First-principles data

orthorhombic NiK2O3 in Cmcm, orthorhombic by r²SCAN+U -> magnetization 0.00 T
cubic IrBe4O7 in F-43m, cubic by DFT-r2SCAN -> magnetization 0.00 T
VO in R-3 by DFT-r2SCAN (remark: the magnetic order is undecided) -> magnetization 0.00 T
NiVO3 in R3c by DFT-r2SCAN (remark: the magnetic order is undecided) -> magnetization 0.00 T
tetragonal V2MgO4 in I41/amd, tetragonal by DFT-r2SCAN -> magnetization 0.00 T, E(lowest non-FM order) − E(FM) -33 meV per magnetic atom
monoclinic Ir3Sr2O8 in C2/m, monoclinic by DFT-r2SCAN -> magnetization 0.00 T
monoclinic FeCoLi2O4 in P2/m, monoclinic by r²SCAN+U -> magnetization 0.00 T, E(lowest non-FM order) − E(FM) -4 meV per magnetic atom
Mg4RhZn in I422 by r²SCAN-L -> magnetization 0.00 T, Fermi-level spin polarization magnitude 0.00 %
triclinic V4IrCr3Ca8O24 in P-1, triclinic by r²SCAN+U (remark: the magnetic order is undecided) -> magnetization 0.08 T, E(lowest non-FM order) − E(FM) -22.3 meV per magnetic atom